Simulation summary

With rev-vdW-DF2, we obtain for atomic F on the Si-terminated C54-TiSi2(111) surface (axes a < b < c, the most weakly bound atom of an adsorbed layer of 10.3 F atoms/nm² (7 per cell), with the others left on the surface, most stable site) (remark: the clean surface is partly reconstructed; the layer reconstructs the surface, and other reconstructions may be lower) a F height above the topmost atoms of the clean surface of 0.90 Å, a distance between F and the closest Si atom of 1.72 Å, a distance between F and the closest Ti atom of 2.16 Å, a distance from F to its nearest F neighbor in the adlayer of 2.51 Å and a Bader effective charge of F of -0.84 e.
Calculations on interstitial F in the Rh(111) subsurface (the most weakly bound atom of an adsorbed layer of 10.6 F atoms/nm² (6 per cell), with the others left on the surface, most stable site 2.15 to 4.3 Å deep) with rev-vdW-DF2 (remark: metastable, as a structure with a displaced host atom lies lower) yield a F height above the topmost atoms of the clean surface of -2.77 Å, a distance between F and the closest Rh atom of 1.94 Å, a distance from F to its nearest F neighbor in the adlayer of 5.07 Å and a Bader effective charge of F of -0.63 e.